First-principles data

In replacing Ag (InAg) in NbMo5PtAg (Pmm2) (on 1 of 4 sublattice sites) was studied in DFT-HSE06, where its density of states within about 0.4 eV of the Fermi energy equals 0.709 states/eV per atom. Within AM05, a neutral Ti-on-Si antisite (next to 5 Si, 1 Ti, 3 W and 1 Zr) in ZrTiW2Si8 (C222) (24-atom cell) is found to have a density of states within about 0.4 eV of the Fermi energy of 0.354 states/eV per atom. Mo replacing Co (MoCo) in Co3Si (P63/mmc) (on 1 of 18 sublattice sites) was studied in DFT (LDA), where its density of states within about 0.4 eV of the Fermi energy equals 1.278 states/eV per atom. Al replacing Si (AlSi) in YAu2Si2 (I4/mmm) (on 1 of 10 sublattice sites) was studied in DFT (LDA), where its density of states within about 0.4 eV of the Fermi energy equals 0.266 states/eV per atom. Sc3PdGa2 (P4/mmm) was studied in DFT-PBEsol, where its density of states within about 0.4 eV of the Fermi energy equals 0.584 states/eV per atom, its Hill shear modulus equals 42.17 GPa, its Hill-averaged Young's modulus equals 110.4 GPa, its elastic stiffness coefficient c11 equals 128.0 GPa, its elastic stiffness coefficient c12 equals 86.73 GPa and its elastic stiffness coefficient c13 equals 79.69 GPa. Nb substituting for Ti (site 3 of 4) in Ti4ZnGa11 (P4mm) (25% Nb) was studied in DFT (LDA), where its density of states within about 0.4 eV of the Fermi energy equals 0.304 states/eV per atom. Co replacing W (CoW) in WAl5 (P6322) (dopant: Co, 25%) was studied in DFT-HSE06, where its density of states within about 0.4 eV of the Fermi energy equals 0.257 states/eV per atom. A neutral Se vacancy (Vac_Se) (site 4 of 4) in W2MoVSe8 (Pmm2) (24-atom simulation cell) was studied in rVV10, where its density of states within about 0.4 eV of the Fermi energy equals 0.305 states/eV per atom, its spin polarization ratio near the Fermi energy equals 9.75 %, its net magnetic moment of the simulation cell (spin only) equals 1.645 μ_B and its largest atomic spin magnetic moment equals 0.660 μ_B. Within DFT-PBEsol, MgCu2SbS4 (I-42m) is found to have a density of states within about 0.4 eV of the Fermi energy of 0.319 states/eV per atom. Within r²SCAN+rVV10, Cr replacing Mo (CrMo) (6-fold site) in HfMoCN (P31m) (dopant: Cr, 16.7%) is found to have a density of states within about 0.4 eV of the Fermi energy of 0.425 states/eV per atom. Within DFT-PBEsol, neutral O at an interstitial site (O_i) in WMo2Al (P42/mmc) (32-atom simulation cell) is found to have a density of states within about 0.4 eV of the Fermi energy of 0.456 states/eV per atom. Within DFT-PBEsol, URuGa5 (P4/mmm) is found to have a density of states within about 0.4 eV of the Fermi energy of 0.837 states/eV per atom and a largest atomic spin magnetic moment of 1.645 μ_B.